{"formula": "monoclinic BiRh3S6", "sg": "P2/c", "xc": "r²SCAN+rVV10", "volume per atom [Å³/atom]": 18.3}
{"formula": "monoclinic Cr5B2", "sg": "C2/c", "xc": "DFT (r2SCAN)", "computed energy band gap [eV]": 0.00}